{"formula": "Mg₅Rh₆P", "sg": "No. 71", "xc": "r2SCAN", "bandwidth of hyperbolic dispersion [eV]": 0.00, "average interband ε₂ between 800 and 2500 nm": 28}
{"formula": "BaAu₂Zn₆", "sg": "No. 123", "xc": "r2SCAN", "bandwidth of hyperbolic dispersion [eV]": 0.00, "average interband ε₂ between 800 and 2500 nm": 40}
{"formula": "Rh₄GaSb", "sg": "No. 63", "xc": "r2SCAN", "bandwidth of hyperbolic dispersion [eV]": 0.00, "average interband ε₂ between 800 and 2500 nm": 45}
{"formula": "La2Pt4GaSn3", "sg": "P-4m2", "xc": "r2SCAN", "bandwidth of hyperbolic dispersion [eV]": 0.00, "average interband ε₂ between 800 and 2500 nm": 33}
{"formula": "Ca8Ag2Sn", "sg": "C2/m", "xc": "r2SCAN", "bandwidth of hyperbolic dispersion [eV]": 0.00, "average interband ε₂ between 800 and 2500 nm": 36}
{"formula": "Ir₂PtZn₆", "sg": "No. 191", "xc": "r2SCAN", "bandwidth of hyperbolic dispersion [eV]": 0.00, "average interband ε₂ between 800 and 2500 nm": 30}
{"formula": "La₈Zn₂Si", "sg": "No. 12", "xc": "r2SCAN", "bandwidth of hyperbolic dispersion [eV]": 0.00, "average interband ε₂ between 800 and 2500 nm": 55}
{"formula": "SrNi₅Ge₃", "sg": "No. 63", "xc": "r2SCAN", "bandwidth of hyperbolic dispersion [eV]": 0.00, "average interband ε₂ between 800 and 2500 nm": 41}
{"formula": "Sr₂Ca₄Sb₃F₂", "sg": "No. 139", "xc": "r²SCAN+rVV10", "bandwidth of hyperbolic dispersion [eV]": 0.08, "average interband ε₂ between 800 and 2500 nm": 3.9}
{"formula": "Y4Pd3Sn", "sg": "Pmm2", "xc": "r2SCAN", "bandwidth of hyperbolic dispersion [eV]": 0.00, "average interband ε₂ between 800 and 2500 nm": 29}
{"formula": "Zr2Ni", "sg": "C2/m", "xc": "r2SCAN", "bandwidth of hyperbolic dispersion [eV]": 0.00, "average interband ε₂ between 800 and 2500 nm": 45}
{"formula": "HfPd₄Zn₃", "sg": "No. 51", "xc": "r2SCAN", "bandwidth of hyperbolic dispersion [eV]": 0.00, "average interband ε₂ between 800 and 2500 nm": 44}
{"formula": "Pd₃Au₂In₄", "sg": "No. 12", "xc": "r2SCAN", "bandwidth of hyperbolic dispersion [eV]": 0.00, "average interband ε₂ between 800 and 2500 nm": 45}
{"formula": "BaAu₂Bi₂", "sg": "No. 139", "xc": "r²SCAN+rVV10", "bandwidth of hyperbolic dispersion [eV]": 0.95, "average interband ε₂ between 800 and 2500 nm": 13}
{"formula": "CaIrZnAl", "sg": "Cmc21", "xc": "r2SCAN", "bandwidth of hyperbolic dispersion [eV]": 0.00, "average interband ε₂ between 800 and 2500 nm": 33}
{"formula": "Ru₅Rh₇", "sg": "No. 65", "xc": "r2SCAN", "bandwidth of hyperbolic dispersion [eV]": 0.00, "average interband ε₂ between 800 and 2500 nm": 104}
{"formula": "Ag₂Zn₄Al", "sg": "No. 166", "xc": "r2SCAN", "bandwidth of hyperbolic dispersion [eV]": 0.00, "average interband ε₂ between 800 and 2500 nm": 93}
{"formula": "YAuZn₂Al", "sg": "No. 44", "xc": "r2SCAN", "bandwidth of hyperbolic dispersion [eV]": 0.00, "average interband ε₂ between 800 and 2500 nm": 30}
{"formula": "Ru₄RhPt", "sg": "No. 12", "xc": "r2SCAN", "bandwidth of hyperbolic dispersion [eV]": 0.00, "average interband ε₂ between 800 and 2500 nm": 105}
{"formula": "Cu4Zn", "sg": "C2/m", "xc": "r2SCAN", "bandwidth of hyperbolic dispersion [eV]": 0.00, "average interband ε₂ between 800 and 2500 nm": 6.4}
{"formula": "Ba₂Ag₃Zn₂", "sg": "No. 63", "xc": "r2SCAN", "bandwidth of hyperbolic dispersion [eV]": 0.00, "average interband ε₂ between 800 and 2500 nm": 39}
{"formula": "Hf₃Rh₂Ga₃", "sg": "No. 189", "xc": "r2SCAN", "bandwidth of hyperbolic dispersion [eV]": 0.00, "average interband ε₂ between 800 and 2500 nm": 42}
{"formula": "La₂Pt₈Sn", "sg": "No. 38", "xc": "r2SCAN", "bandwidth of hyperbolic dispersion [eV]": 0.00, "average interband ε₂ between 800 and 2500 nm": 44}
{"formula": "Y₄AuSeS₂", "sg": "No. 10", "xc": "r2SCAN", "bandwidth of hyperbolic dispersion [eV]": 0.00, "average interband ε₂ between 800 and 2500 nm": 24}
{"formula": "AuGa", "sg": "No. 63", "xc": "r2SCAN", "bandwidth of hyperbolic dispersion [eV]": 0.00, "average interband ε₂ between 800 and 2500 nm": 26}
{"formula": "Ca2Rh4GeP3", "sg": "P-4m2", "xc": "r2SCAN", "bandwidth of hyperbolic dispersion [eV]": 0.00, "average interband ε₂ between 800 and 2500 nm": 41}
{"formula": "BaAuZn₃", "sg": "No. 107", "xc": "r2SCAN", "bandwidth of hyperbolic dispersion [eV]": 0.00, "average interband ε₂ between 800 and 2500 nm": 43}
{"formula": "Ba2Pt4In3Sb", "sg": "P-4m2", "xc": "r2SCAN", "bandwidth of hyperbolic dispersion [eV]": 0.00, "average interband ε₂ between 800 and 2500 nm": 37}
{"formula": "BaPtIn₂Sn", "sg": "No. 107", "xc": "r2SCAN", "bandwidth of hyperbolic dispersion [eV]": 0.00, "average interband ε₂ between 800 and 2500 nm": 23}
{"formula": "Sc₂Pd₂Al", "sg": "No. 71", "xc": "r2SCAN", "bandwidth of hyperbolic dispersion [eV]": 0.00, "average interband ε₂ between 800 and 2500 nm": 29}
{"formula": "CaMg₄Pt₂", "sg": "No. 136", "xc": "r2SCAN", "bandwidth of hyperbolic dispersion [eV]": 0.00, "average interband ε₂ between 800 and 2500 nm": 33}
{"formula": "LaCu₃", "sg": "No. 59", "xc": "r2SCAN", "bandwidth of hyperbolic dispersion [eV]": 0.00, "average interband ε₂ between 800 and 2500 nm": 49}